formula	space group	system	functional	remark	result
centrosymmetric orthorhombic Pbcn HfO2 with Sr on 3.12% of the cation sites, O vacancies compensating the dopants on 1.56% of the O sites and uncompensated O vacancies on 3.12% of the O sites	-	stress-free, one quasi-random Hf31SrO61 cell	DFT (r2SCAN)	not checked against measurements; an electronic state is unsure	ΔE vs. Pca2_1 59.2 meV per formula unit
elementary step H2O* → OH* + H* on CO-covered Mo(110) with 12.5 preadsorbed CO per nm²	-	1.12 nm² cell	RPBE//rev-vdW-DF2	not checked against measurements	reaction energy at infinite separation of the adsorbed species -0.75 eV
Al(Me-amd)I2 adsorbed on Al/Cu-terminated η2-CuAl(001) (axes b < c < a)	-	Me-amd: N,N'-dimethylacetamidinate	rev-vdW-DF2	this method missed its lab check	adsorbate binding energy (negative = attractive) -2.74 eV; formation energy w.r.t. Al(s) + CH4(g) + NH3(g) + HI(g) + H2(g) -1.55 eV
amorphous oxide with a metal composition of In:Ga:Zn = 3:2:1	-	O atom (of a hydroxyl; neighbours Zn at 1.93 Å (which has 4 O), Zn at 1.94 Å (4 O); H at 0.983 Å; 0.98 Å from the defect) at interstitial H (charge +1; as a hydroxyl; nearest metals Zn at 2.4 Å, Ga at 2.5 Å, Zn at 2.5 Å, In at 2.9 Å and In at 3.1 Å), 1 eV broadening, energy scale calibrated to ZnO's measured peak	r2SCAN with a full core hole	not checked against measurements; a learned potential made the glass	O K-edge absorption intensity at the top of peak 1 of 3 (as a cross section) 1.28 Mb; O K-edge absorption cross section at the 2nd of 3 peaks 0.78 Mb; O K-edge NEXAFS cross section at the 3rd of 3 maxima 0.51 Mb
(101) surface of α-cristobalite SiO2 with a single-silanol density of 4.9 nm⁻²	-	surface O atom (bonded to H and Si, and to Mo of the adsorbate; donating an H bond to O; 0.3 Å below the adsorbate-free surface's top heavy atom) beside intact adsorbed MoCl5, coverage 0.61 per nm²	r2SCAN ΔSCF on r2SCAN+rVV10 geometries	its lab check passed, but had no case like this	O 1s core ionization energy (relative to the vacuum level of the surface with no adsorbate, calibrated using one experimental peak) 539.22 eV; O 1s core-level shift with respect to the substrate line 1.25 eV; O 1s BE shift from the substrate line (initial-state part only) 1.44 eV; relaxation contribution to the O 1s chemical shift with respect to the substrate peak -0.19 eV
amorphous In-Zn mixed oxide with a molar In-to-Zn ratio of 1:2	-	Zn atom (bonded to 3 O; to 4 O without the defect; 2.50 Å from the defect) at an O vacancy with one H 4.2 Å away (charge -1; as H on metal; the missing O was bonded to 2 In and 2 Zn; the metals nearest to the vacant site are In at 1.6 Å, Zn at 2.0 Å, Zn at 2.5 Å, In at 3.1 Å and Zn at 3.3 Å)	DFT (r2SCAN)	not checked against measurements; a learned potential made the glass; it may ionize in a larger cell; metals trap two of the electrons, and in HSE06 such forms are almost never as stable as charge +1; without the cell's charged background, about 0.2 eV higher per unit of positive charge; with the core hole its sign may differ	initial-state Zn 1s core-level binding energy shift relative to the Zn average in the defect-free film 0.78 eV; defect-induced initial-state shift in the Zn 1s binding energy of the same atom 0.81 eV
bixbyite yttria	-	substitutional silicon on the yttrium site paired with substitutional calcium on the yttrium site (Si_Y–Ca_Y), charge -1, spin 1/2, on the Y site with 6 O at a mean 2.28 Å and the Y site with 6 O at a mean 2.28 Å, about C1 symmetry, nucleus: Y with 6 O at 2.22 to 2.68 Å, 3.89 Å from the atom with the most spin	PBEsol on HSE06 geometries	this charge is never the stable one	∫(ρ↑ − ρ↓) dV over the atom's Voronoi cell 0.186 electrons
glassy InGaZnO4	-	reaction In-O + NH3 → In-NH2 + H-O of one molecule with one In-O bond, at one 2.19 Å bond picked as typical, with the attacked In bonded to 6 O, and the leaving O to 4 In at angles of 108°, 112° and 139° to the bond	rev-vdW-DF2 on r2SCAN+rVV10 geometries	barely checked against measurements; a learned potential made the glass; probably about 0.2 eV too low, to judge by coupled cluster on molecules; the search is unsure in glasses with a metal; the attacked bond doesn't fully break	ΔE‡ (relative to the separated gas molecule and glass) 2.61 eV; activation energy relative to the molecule's lowest-energy state next to the bond 1.21 eV
β-Si3N4(0001) with 6.0 NH2 and 6.0 NH per nm²	-	band of the symmetric N-H stretch of weakly hydrogen-bonded NH2 bonded to Hf and Si (2 modes per cell) at the reacting site after the step N-H* + N-HfCl3* → (N)2HfCl2* + HCl (earlier: HfCl4 binds at N-H and loses Cl as HCl), 1.5 nm² cell	r2SCAN+rVV10	such values missed their lab check in r2SCAN+rVV10; the product may have lower forms	intensity-weighted average harmonic wavenumber 3401 cm-1; harmonic vibrational frequency upon H-to-D isotopic substitution 2465 cm-1
the second transition state in the aqueous oxidation of the Si-Si bond of Si(OH)F-Si on an edge of a ten-atom cage cut from silicon and capped with H, as on a (100) face (a cluster model of silicon) by H2O2 with HCl	-	3 further explicit waters, etchant at 1 mol/L, its parts already together, multistep oxidation; at this point: Si-O forms, Si-Si breaks, O-O breaks and 2 H transfers	B3LYP-D4/C-PCM	-	length of the Si–Si bond to the leaving group 2.466 Å; magnitude of the imaginary frequency ν‡ 259 cm-1
a-Si:H (10% H, H12Si108 cell)	-	reaction Si-Si + HBr → Si-Br + H-Si of one molecule with one Si-Si bond, at one 2.29 Å bond picked as typical, with the attacked Si bonded to 1 H and 3 Si, and the leaving Si to 4 Si at angles of 103°, 113° and 123° to the bond	PBE0-D3(BJ) on r2SCAN+rVV10 geometries	not checked against measurements; a learned potential made the glass; some cells of the glass have a lower form	pre-reactive complex energy relative to the separated reactants (free molecule and empty glass) 0.77 eV
one adsorbed palladium atom at a step with a triangular microfacet (B type) on the (0001) surface of titanium	-	-	transition-state theory on RPBE with PBEsol's prefactor	the same calculation in r2SCAN+rVV10 missed its lab check on barriers	adatom jump rate per path on the terrace at 25 °C 1e+10 s⁻¹; adatom jump rate per path on the terrace at 100 °C 3e+10 s⁻¹; adatom jump rate per path on the terrace at 250 °C 1e+11 s⁻¹
bare α-Al2O3 (0001) substrate	-	surface O atom (bonded to 5 Al; 2.2 Å below the adsorbate-free surface's top heavy atom; one of 2 alike) beside reacted SiCl2 (split into Si (on O) and 2 × Cl (on Al)), coverage 0.73 per nm²	r2SCAN ΔSCF on r2SCAN+rVV10 geometries	its lab check passed, but had no case like this; other products may be lower	O 1s core ionization energy (relative to the vacuum level of the surface with no adsorbate, calibrated using one experimental peak) 535.72 eV; O 1s core-level shift with respect to the substrate line 0.38 eV; O 1s BE shift from the substrate line (initial-state part only) 0.42 eV; relaxation contribution to the O 1s chemical shift with respect to the substrate peak -0.04 eV
the aqueous cleavage of the Y-O bond of YCl2(H2O)-OY(OH)2(H2O) (a cluster model of Y2O3) by OH⁻	-	3 further explicit waters, etchant at 1 mol/L, hydrolysis	PBE0-D3(BJ)/SMD//B3LYP-D4	this method missed its lab check; the metal has fewer neighbors than in many solids, so may react far more easily than its film; the metal may hold too few waters; ωB97M-V's barriers on metals are below measured ones; forms with a further bridge, which can be much lower, were left out	largest free energy barrier at 25 °C measured from the reactants or any preceding minimum 50.9 kJ mol⁻¹; base-10 logarithm of the per-bond Eyring rate in s⁻¹ at 25 °C and an etchant concentration of 1 mol L⁻¹ 3.9
(Mg, Ta) co-doped monoclinic Hf0.5Zr0.5O2 (P21/c) with 3.12% Mg and 6.25% Ta on the cation sites	-	stress-free, one quasi-random Zr15Hf14Ta2MgO64 cell	hybrid DFT (HSE06)	-	mean strain-clamped static permittivity, electronic plus ionic 18.6; smallest principal static relative permittivity, strain-clamped 15.6; median principal value of the static relative permittivity tensor, constant strain 19.2; largest principal static dielectric constant at fixed strain 21.0
free film of α-PbO2-type (Pbcn) TiO2	-	with water at a chemical potential of -1.5 eV from a free molecule's energy at 0 K, from bulk and surface energies alone	r2SCAN on r2SCAN+rVV10 geometries	the same calculation in r2SCAN+rVV10 missed its lab check; probably wrong, as the bulk phases come out in the wrong order	thickness above which it is more stable than the rutile (P42/mnm) phase (at that phase's density) 11 nm
amorphous In-Ga-Zn oxide (In:Ga:Zn = 5:1:3)	-	O atom (bonded to 2 In and 2 Zn; 2.66 Å from the defect) at interstitial H (charge -1; as H on metal; nearest metals Zn at 1.7 Å, Zn at 1.9 Å, In at 2.3 Å, Ga at 2.4 Å and Zn at 3.1 Å)	DFT (r2SCAN)	not checked against measurements; a learned potential made the glass; usually not the lowest form at this charge; without the cell's charged background, about 0.2 eV higher per unit of positive charge; with the core hole its sign may differ	initial-state O 1s core-level binding energy shift relative to the O average in the defect-free film 0.10 eV; defect-induced initial-state shift in the O 1s binding energy of the same atom -0.19 eV
bare Ni(111)	-	ordered monolayer of the thiol C6H6S (R-SH → RS* + ½ H2, R = phenyl), 3.85 molecules per nm², 2 per cell	rev-vdW-DF2	not checked against measurements; uncertain by about 0.2 μB; a ring has leant over, and binds through its carbons	adsorption-induced change in the spin magnetic moment of the ferromagnetic slab -0.7 μB per molecule
free-standing rock-salt (Fm-3m) ZnO(110) slab with 10 cation layers	-	2×2 cell, with 3 HF taken up on each face per 51 Å² cell	r2SCAN on r2SCAN+rVV10 geometries	not checked against measurements; sensitive to the arrangement of H	magnitude of the vacuum-level offset between the two faces 0.00 eV
single chromium adatom at an A-type step, with its square microfacet, on Pt(111)	-	-	transition-state theory on PBEsol	the same calculation in r2SCAN+rVV10 missed its lab check on barriers; the prefactor is assumed, and may be tenfold off	Γex per path for step descent at 25 °C 6.9e+08 s⁻¹; Γex per path for step descent at 100 °C 3.6e+09 s⁻¹; Γex per path for step descent at 250 °C 2.4e+10 s⁻¹; Γex per path for step descent at 400 °C 6.8e+10 s⁻¹
amorphous In-Ga oxide (In:Ga = 1:2)	-	O vacancy holding one H (charge 0; as H on metal; the missing O was bonded to 1 In and 2 Ga; nearest metals Ga at 1.7 Å, Ga at 1.9 Å, Ga at 3.0 Å, Ga at 3.2 Å and In at 3.3 Å)	HSE06 on r2SCAN geometries	not checked against measurements; a learned potential made the glass; it may ionize in a larger cell; this form is never the stable one in HSE06	In, Ga and H hyperfine-induced ESR width (SD of the full spectrum about its centre) 309.0 mT; residual In, Ga and H hyperfine-induced ESR width without the dominant nucleus (SD of the full spectrum about its centre) 48.3 mT; spin participation ratio (as a fraction of a cell of about 180 atoms) 0.046
splitting of surface-bound SiH3Cl into adsorbed SiH3 and one chlorine adatom on the silicon-terminated (110) face of Mo3Si precovered with 7.4 bromine atoms per square nanometer	-	1.35 nm² cell	harmonic transition-state theory on optB88-vdW//rev-vdW-DF2	the same calculation in rev-vdW-DF2 missed its lab check on clean surfaces' barriers; the layer rearranges into a higher form than its reference, and a lower one may exist; an adsorbed state may be short-lived	log10(k_rev/s⁻¹) at 300 °C, per site at unit coverages 12.0
thermal ALD of MoSi2 on Mo/Si-terminated tetragonal MoSi2(110) from Mo(PF3)6, then Si2H6	-	doses: 10 Pa for 2 s then 100 Pa for 10 s, with 5 s purges	a mean-field microkinetic model on optB88-vdW//rev-vdW-DF2 (worse than guessing on published processes)	this model missed its lab check; no growth of MoSi2; that may be false, as this functional puts deposition too far uphill	net Mo gain per ALD cycle at a substrate temperature of 400 °C 0.00 atoms/nm²; net Si gain per ALD cycle at a substrate temperature of 400 °C 0.00 atoms/nm²
hydroxylated monoclinic HfO2(-111), with 2.3 terminal OH, 2.3 bridging OH and 2.3 H2O per nm²	-	Cl atom (bonded to Hf of the surface; accepting 3 H bonds from O) of reacted HCl (split into Cl (on Hf) and H (on O)), coverage 0.76 per nm²	r2SCAN+rVV10	other products may be lower	Cl(adsorbate)-Hf(surface) bond distance 2.67 Å; d_min(H···A) for H-bonds accepted from O 2.10 Å; height along the surface normal, measured from the adsorbate-free slab's topmost heavy atom 0.2 Å
gas-phase ligand exchange Rh(EtCp)(chd) + AlCl3 → Rh(chd)Cl + Al(EtCp)Cl2	-	chd: 1,3-cyclohexadiene	ωB97X-D3(BJ)	-	interatomic distance R(Rh-Cl) of the newly created bond in the first product 2.25 Å; Rh-Cl Mayer BO (bond formed, product 1) 0.84; q_Hirshfeld(Rh) in product 1 0.31 e; Al-C distance (new bond, second product) 2.18 Å; Mayer's bond order for the new aluminum-carbon bond in the second-listed product 2.16; q_Hirshfeld(Al) in product 2 0.45 e
wurtzite gallium nitride	P6_3mc	substitutional beryllium on the gallium site (Be_Ga), charge -1, C3v symmetry, local vibrational mode: the 2nd highest of 2, in a phonon gap	HSE06 at r2SCAN's lattice	its lab check passed, but had no case like this	harmonic vibrational wavenumber 471 cm-1
gaseous Fe(CO)2	-	name: dicarbonyliron	G0W0@ωB97X-D3(BJ)//ωB97X-D3(BJ)	not checked against measurements	electron binding energy of occupied level 7, numbered downward from the highest with degenerate levels taken together 16.0 eV; electron binding energy of occupied level 8, numbered downward from the highest with degenerate levels taken together 16.1 eV; electron binding energy of occupied level 9, numbered downward from the highest with degenerate levels taken together 19.1 eV; electron binding energy of occupied level 10, numbered downward from the highest with degenerate levels taken together 35.0 eV
V_O near the a-HfO2/a-Al2O3 interface	-	1.9 Å into the amorphous Al2O3 from interface 1, at a site bonded to 3 Al, Fermi level at the VBM of amorphous HfO2, against O2 molecules	DFT (r2SCAN)	one site in one model; not converged with the cell's size; a lower structure may be missing; not checked against measurements	E^f (q = +2) -0.01 eV
K at an Ti site in a-Ru50Ti50	-	mean over sites	DFT (r2SCAN)	not checked against measurements; a learned potential made the glass; only 1 site gave a value	substitution energy relative to bulk K and bulk Ti 5.57 eV
amorphous In-Ga mixed oxide with a molar In-to-Ga ratio of 2:1	-	O atom (bonded to 2 In and 2 Ga; 2.85 Å from the defect) at an O vacancy holding two H (charge 0; as two H on metals; the missing O was bonded to 1 In and 2 Ga; nearest metals Ga at 1.9 Å, Ga at 2.0 Å, In at 2.5 Å, In at 3.1 Å and In at 3.3 Å)	DFT (r2SCAN)	such values missed their lab check; a learned potential made the glass	¹⁷O quadrupole coupling constant (C_Q) -2.57 MHz; EFG tensor asymmetry 0.80
PtSSe (Se-Pt-S from the top) on ZrS2 in the AbC CbA stacking	-	sites lettered from the bottom, anions in capitals, strained to a common lattice	rev-vdW-DF2	not checked against measurements	electrostatic potential of the top vacuum region relative to the bottom one 878.0 mV
amorphous oxide with a metal composition of In:Ga:Zn = 1:1:4	-	O atom (of a hydroxyl; neighbours Zn at 1.99 Å (which has 4 O), Ga at 2.01 Å (4 O), Zn at 2.25 Å (4 O); H at 0.992 Å; 0.99 Å from the defect) at interstitial H (charge +1; as a hydroxyl; nearest metals Zn at 2.4 Å, Ga at 2.4 Å, Zn at 2.6 Å, In at 2.7 Å and Ga at 3.3 Å)	LAK on r2SCAN geometries	such values missed their lab check; a learned potential made the glass; includes a lasting rearrangement of the glass; the sign means little, as η is near 1	¹⁷O quadrupole coupling constant (C_Q) -5.05 MHz; EFG tensor asymmetry 0.94